Calculated properties

compound	symmetry	system	theory	remark	result
CH2C(C)O adsorbate on Mo(321)	-	-	rev-vdW-DF2	-	net Bader charge on the adsorbate -1.71 e; work function change on adsorption (one adsorbate per 1.11 nm²) 0.02 eV; highest harmonic wavenumber of the adsorbate 3084 cm-1
substitutional In on the W site in freestanding 2H-WSe2 monolayer	-	-	dielectric-dependent range-separated hybrid r2SCAN	such values missed their lab check	transition level above valence band (-1/-2) 2.32 eV; transition level below conduction band (-1/-2) 0.26 eV; transition level relative to the vacuum level (-1/-2) -3.45 eV
a Si dangling bond (backed by two Si and one O) with added OH near the interface of Al2O3 on Si(001)	-	0.6 Å into the Si from interface 2, the lower (001) face of Si against Al2O3	hybrid DFT (HSE06)	one site in one model; the passivant also bonds to other atoms	net spin moment (charge state 0) 0.00 μB
AlN in the NaCl (B1) structure containing 12.5% zinc and 12.5% zirconium on the metal sites	-	relaxed lattice parameters and positions (zero stress), one Al36Zn6Zr6N48 SQS, no configurational averaging	r2SCAN+rVV10	-	volume per cation site 18.13 Å³
clean ruthenium (0001) surface	-	reaction Ru(chd)(CO)3 → Ru(chd)(CO)2* + CO* (Ru(chd)(CO)3 = tricarbonyl(1,3-cyclohexadiene)ruthenium) at a full inhibitor layer of bis(dimethylamino)dimethylsilane (bound by SiMe2(NMe2)2 → SiC6H17N2* + ½ H2; 1.9 per nm²), cell footprint 1.57 nm²	rev-vdW-DF2//r2SCAN+rVV10	not checked against measurements; the inhibitors move aside, over an unknown barrier; the top may be a constrained point on the way into the layer	transition-state energy (relative to the separated reactants) 0.59 eV; shift of the transition-state energy by the inhibitor (inhibited less uninhibited surface, each at its best site) 4.03 eV
gas-phase reaction Si(CH3)3(N(CH3)2) + Si(NH2)(OSiH3)3 → Si(CH3)3(NH2) + Si(OSiH3)3(N(CH3)2)	-	second reactant: a molecular model of an amino group on oxide; surface modeled: silicon oxynitride	transition-state theory with Eckart tunneling on ωB97M-V//ωB97X-D3(BJ)	not checked against measurements; part of the path wasn't followed, so the barrier may be higher	log10 of the reaction probability per collision (100 °C, high-pressure limit) -22.1; log10 of the reaction probability per collision (200 °C, high-pressure limit) -19.6; log10 of the reaction probability per collision (300 °C, high-pressure limit) -17.9; log10 of the reaction probability per collision (400 °C, high-pressure limit) -16.7
amorphous In-Ga-Zn-O (In:Ga:Zn = 1:3:2)	-	O atom (neighbours Zn at 1.96 Å (which has 4 O), Ga at 1.98 Å (6 O), In at 2.19 Å (5 O), Zn at 2.28 Å (5 O)), melt-quench model no. 1, without defects, 1 eV smearing, energy calibration from the experimental ZnO peak position	r2SCAN with half a core hole	not checked against measurements; a learned potential made the glass	peak cross-section of the O K-edge absorption (1st of 3 peaks) 1.28 Mb; peak cross-section of the O K-edge absorption (2nd of 3 peaks) 0.95 Mb; peak cross-section of the O K-edge absorption (3rd of 3 peaks) 0.89 Mb
gaseous MnBr(CO)3⁻	-	doublet, anion of: bromotricarbonylmanganese	PBE0-D3(BJ)//ωB97X-D3(BJ)	-	electronic energy of the quartet relative to the doublet 0.31 eV
wurtzite Al0.67Sc0.33N with 8.33% Ga on the cation sublattice	-	0% biaxially strained (0001) film, disorder represented by a single Al28Sc16Ga4N48 SQS, concerted polarization flip through the flat-layered hexagonal structure	DFT (r2SCAN)	not checked against measurements	switching barrier 256.0 meV per formula unit; energy of the reversed state relative to the start, with the dopants left in place 2.0 meV per formula unit
reaction AlCpCl* → Al(Cp)* + Cl* on Al/Rh-terminated RhAl(110)	-	-	rev-vdW-DF2	this method puts whole depositions too far uphill	reaction energy (each species adsorbed separately) 0.19 eV
monoclinic P21/c Hf0.5Zr0.5O2 with 6.25% cation-site Sb doping and 1.56% of O sites vacant for charge compensation	-	relaxed lattice parameters and positions (zero stress), one Hf15Zr15Sb2O63 SQS, no configurational averaging	DFT-PBEsol	not checked against measurements	shortest edge of the pseudocubic cell 5.123 Å; middle edge of the pseudocubic cell 5.218 Å; longest edge of the pseudocubic cell 5.295 Å
amorphous SiO2 surface bearing 4.1 OH groups per nm²	-	reaction [C4H12NSi]* + Ru(chd)(CO)3 → [C4H12NSi]Ru(chd)(CO)2* + CO (Ru(chd)(CO)3 = tricarbonyl(1,3-cyclohexadiene)ruthenium) at a full inhibitor layer of bis(dimethylamino)dimethylsilane (bound by SiMe2(NMe2)2 + H* → SiC4H12N* + C2H7N; 2.1 per nm²), 1.45 nm² supercell, gas pressure 10 Pa	transition-state theory on optB88-vdW//r2SCAN+rVV10	not checked against measurements; an unconfirmed saddle; one patch of a glass that a learned potential made; the slab has a lower form; with estimated vibrations	Arrhenius activation energy of the reaction from the adsorbed state (250 °C) 1.99 eV; log10 of the rate constant of the reaction from the adsorbed state in s⁻¹ (250 °C) -5.2; log10 of the reverse rate constant in s⁻¹ (250 °C) 8.3; log10 of the reaction probability per collision (250 °C) -14.8
TiN	Fm-3m, #225	B step (close-packed, with a triangular microfacet) on the N-ended (111) surface, for the 4-coordinate Ti atom (2.53 Å bond cutoff), (331) vicinal model, 6.0 Å terrace width, non-reconstructed one-layer step, energetically preferred edge termination in PBEsol halfway between the chemical potential limits, 3-coordinate N as its lowest-coordinated atom, nitrogen deficiency of 0.67 atoms per edge repeat referenced to crystal and terraces	DFT-PBEsol	-	outward displacement from the bulk site (normal to the vicinal surface) -0.23 Å; mean change in its bond lengths from the bulk -6.3 %; centre of its occupied d states (relative to the Fermi level) -3.45 eV
initially bare Si0.5Ge0.5(100), with buckled dimers (p(2×2)), after adsorbing 4.9 Br per nm²	-	simulation cell with a 1.23 nm² cross-section parallel to the surface	r2SCAN+rVV10	from a provisional projection; one random arrangement of the alloy	mean ICOHP of the intact back bonds to Ge, Si before the modification (surface Ge bonded to 1 Br of the added atoms) -4.69 eV; mean ICOHP of the intact back bonds to Ge, Si after the modification (surface Ge bonded to 1 Br of the added atoms) -5.01 eV
rutile-type TiO2 with 2 substitutional Al on the Ti sublattice and 1 vacancy on the O sublattice per 8-formula-unit cell	-	lowest-energy configuration found, (100) film coherently strained to RuO2, space group P1, ideal rutile axes	r2SCAN+rVV10	not checked against measurements; functionals give different space groups; undoped rutile TiO2 comes out much too soft; includes local shifts around the defects	mean polar displacement of Ti along a 0.036 Å; mean polar displacement of Ti along b 0.037 Å; mean polar displacement of Ti along c 0.105 Å
Al5W	P6_322, #182	W on Al's site paired with interstitial Al, minimum-energy arrangement from the configurations searched	PBEsol + dilute-defect thermodynamics with r2SCAN vibrations	not checked against measurements	log10 of the equilibrium concentration per lattice site at 400 °C (stoichiometric crystal) -39.1; log10 of the equilibrium concentration per lattice site at 400 °C (0.2 at.% excess Al) -45.6; log10 of the equilibrium concentration per lattice site at 400 °C (0.2 at.% excess W) -32.4
monoclinic (P21/c) HfO2 with Ce on 6.25% of the cation sites, with the dopants filling adjacent cation planes in turn, normal to the polar phase's b axis	-	stress-free, Hf30Ce2O64 cell	r2SCAN+rVV10	not checked against measurements	energy relative to the polar Pca21 phase -28.9 meV per formula unit
WAlB	Cmcm, #63	(100) single crystal, transport along [001], fully diffuse surface scattering (p = 0)	r2SCAN + a Boltzmann size-effect model	not checked against measurements; its bulk resistivity comes from a calculation that missed its lab check	thin-film resistivity at 295 K (5 nm thick) 49.2 μΩ cm; thin-film resistivity at 295 K (10 nm thick) 36.9 μΩ cm; thin-film resistivity at 295 K (20 nm thick) 29.3 μΩ cm
[Zr(C2H4NO2)(OH)4]⁻ in aqueous solution	-	distorted octahedral, singlet, ligand bound by 1 amine N and 1 carboxyl O; ligand, in any protonation state: glycinate	ωB97M-V/SMD//B3LYP-D4 with no outer waters	-	Wiberg bond order from Zr to the ligand's carboxyl O 0.38; Wiberg bond order from Zr to the ligand's amine N 0.28; lowest Wiberg bond order from Zr to hydroxide 0.73; highest Wiberg bond order from Zr to hydroxide 0.77
4H-SiC	-	Nb_Si, 4H polytype, quasicubic silicon site, +1 charge state, defect density 1 × 10²⁰ cm⁻³, without phonon-electron scattering, orientational average	r2SCAN + T-matrix and Boltzmann transport	this method missed its lab check on dopants that give free carriers; the defect's scattering is probably a little low	lattice thermal conductivity at 300 K (free paths limited by boundaries to 20 nm) 25.0 W/(m K); lattice thermal conductivity at 300 K (free paths limited by boundaries to 100 nm) 51.6 W/(m K); lattice thermal conductivity at 300 K (free paths limited by boundaries to 1000 nm) 84.7 W/(m K)
first transition state in the aqueous oxidation of the Si-Si bond of Si(OSiH3)(SiH3)2-SiH3 (a cluster model of silicon under its native oxide) by peracetic acid	-	3 further explicit waters, etchant at 1 mol/L, multistep oxidation; at this point: Si-O forms and 2 H transfers	ωB97M-V/SMD//B3LYP-D4	-	Si-Si Wiberg bond order (bond to the leaving group) 0.95; intrinsic atomic orbital charge on the central Si 0.52 e; intrinsic atomic orbital charge on the leaving Si 0.38 e; Si-O Wiberg bond order (forming bond) 0.25
glassy InGaZnO4	-	O atom (neighbours Ga at 1.85 Å (which has 5 O), Ga at 1.89 Å (5 O), Zn at 1.92 Å (5 O); 3.03 Å from the defect) at an O vacancy holding two H (charge 0; as two H on metals; the missing O was bonded to 1 Ga and 2 Zn; nearest metals Zn at 1.5 Å, Zn at 2.7 Å, Zn at 2.8 Å, Zn at 3.5 Å and Ga at 3.5 Å)	DFT (r2SCAN)	not checked against measurements; a learned potential made the glass; the structure isn't a minimum in HSE06; includes a lasting rearrangement of the glass; with the core hole its sign may differ	initial-state O 1s binding-energy shift (relative to its element's mean in the defect-free film) -0.62 eV; initial-state O 1s binding-energy shift (relative to the same atom without the defect) -0.87 eV
gaseous GaMe2Et	-	name: ethyldimethylgallium	binary-encounter-Bethe (BEB) theory on Hartree-Fock orbitals with an ωB97M-V threshold	not checked against measurements	peak total electron-impact ionization cross section 14.8 Å²; electron energy at the peak of the ionization cross section 74 eV
electron-induced loss of a singly charged bromine cation from gas-phase SiOBr leaving neutral SiO and 2 free electrons	-	-	B2GP-PLYP-D3(BJ)//ωB97X-D3(BJ)	not checked against measurements	thermochemical threshold energy at 0 K 12.88 eV